Ag₂BiSbSe₄ (Imma), I dopant on a Se site (next to 3 Ag, 1 Bi and 2 Sb), 1 of 16 replaced | PBEsol | substitution energy 0.42 eV
Al₃Ga₂PtSc₃ (P6̄2m), Mn dopant on a Sc site, 1 of 9 replaced | HSE06 | substitution energy 1.72 eV
Ba₃MgSe₈Y₃ (R3̄m), P dopant on a Se site (6-fold site), 1 of 16 replaced | PBEsol | substitution energy 0.90 eV
wolframite-type indium orthovanadate, Bi dopant on an In site, 1 of 4 replaced | r2SCAN | substitution energy 1.43 eV
AlCu₄Sc (F4̄3m), Sn dopant on an Al site, 1 of 4 replaced | PBEsol | substitution energy 0.11 eV
Ge₅La₈Te (I4̄), Pb dopant on a Ge site (site 1 of 2), 1 of 10 replaced | revTPSS (remark: doubtful: it includes the strain energy of another functional's geometry) | substitution energy 0.81 eV
zinc-blende mercury(II) selenide (F4̄3m), Li dopant on a Hg site, 1 of 16 replaced | PET-OMat-S (machine-learned potential) | substitution energy -1.26 eV
Al₂CaZn₂ (Cmme), Ge dopant on an Al site (5-fold site), 1 of 12 replaced | PET-MAD-S 1.6 (machine-learned potential) | substitution energy -0.45 eV
FeCu4S4 (I-42m), Mn substituting for Fe, 1 in 4 | HSE06 (remark: doubtful: it includes the strain energy of another functional's geometry) | substitution energy -0.03 eV
NaO₂Tl (I4₁/amd), Mg dopant on a Na site, 1 of 8 replaced | PET-MAD-S 1.6 (machine-learned potential) | substitution energy -2.17 eV
Ca₂Ge₄Pt₃Ta (C222), Al dopant on a Ge site (site 3 of 3), 1 of 12 replaced | PET-OMAD-S (machine-learned potential) | substitution energy 0.72 eV
SrMg2Ag9 (C2/m), In substituting for Ag (site 1 of 3), 1 in 27 | PBEsol (remark: doubtful) | substitution energy -0.16 eV